1. trigonal Al2 Ba1 O6 Sn1 (P-3m1, #164): HSE06+D3(BJ) electron effective mass 0.44 m_0
2. tetragonal F4 H2 In1 K1 (I422, #97): mBEEF electron effective mass 0.96 m_0
3. K2BiOF5 (I4mm): LDA electron effective mass 0.79 m_0
4. rhombohedral Ba1 In4 O9 Sr2 (R32, #155): PBEsol electron effective mass 0.29 m_0
5. monoclinic Li2 S2 Se1 Si1 (Cc, #9): r2SCAN+D3(BJ) (remark: doubtful) electron effective mass 0.46 m_0
6. tetragonal As1 Ga4 P2 Sb1 (P-4m2, #115): MGGAC electron effective mass 0.23 m_0
7. tetragonal Ba1 Mg1 O8 W2 (I-4m2, #119): r2SCAN electron effective mass 0.93 m_0
8. GaAsO3 (R3m): r2SCAN electron effective mass 0.37 m_0
9. tetragonal Ge1 Mg1 S4 Zn1 (I-4, #82): HSE06 electron effective mass 0.30 m_0
10. monoclinic As1 Au2 Cs2 P1 Rb2 (Pm, #6): EV93 (remark: doubtful) electron effective mass 0.50 m_0
11. cubic Al1 F6 Na1 Tl2 (Fm-3m, #225): mBJ electron effective mass 0.57 m_0
12. Pb5Se4Te (R-3m): LAK (remark: doubtful) electron effective mass 0.18 m_0
13. monoclinic Al1 C3 N1 Sn3 (Pm, #6): PBEsol electron effective mass 0.15 m_0
14. rhombohedral As2 Cs1 K2 Mg1 Rb1 (R3m, #160): r2SCAN electron effective mass 0.25 m_0
15. tetragonal Mg1 Sb4 Si2 Zn1 (I-4, #82): r2SCAN electron effective mass 0.17 m_0
16. tetragonal Cu2 O5 Sc2 Sr3 Te2 (I4/mmm, #139): r2SCAN (remark: doubtful) electron effective mass 0.35 m_0
17. monoclinic Nb1 O7 Sn2 Ta1 (Cm, #8): r2SCAN electron effective mass 1.18 m_0
18. monoclinic Br1 I3 O4 Sc4 (Cm, #8): r2SCAN+D3(BJ)-ATM electron effective mass 1.77 m_0
19. monoclinic Ag1 Se2 Y1 (P2/m, #10): rMS-RPBEl (remark: doubtful) electron effective mass 0.51 m_0
20. orthorhombic F1 H2 Na3 (Immm, #71): AK13 electron effective mass 0.71 m_0
21. orthorhombic Al3 Bi2 In1 Sb2 (Fmm2, #42): mBJ electron effective mass 0.04 m_0
22. trigonal Cd3 Hg2 Mg1 S3 Te3 (P31m, #157): r2SCAN electron effective mass 0.10 m_0
23. tetragonal Al1 As2 Ga1 O8 (I-4m2, #119): PBEsol electron effective mass 0.26 m_0
24. tetragonal Ga2 Li1 Na1 S4 (I-4, #82): r2SCAN electron effective mass 0.35 m_0